DFT results

α-Al2O3 in R-3c, La on Al's site next to Mg on Al's site, charge -1, atom: Al with 6 O at 1.79 to 1.99 Å, 2.8 Å from the defect
functional: HSE06 ΔSCF on r2SCAN geometries
remark: such values missed their lab check, which had only other elements
Al 2p core-electron binding energy shift (ΔCEBE) relative to the pristine lattice: -0.60 eV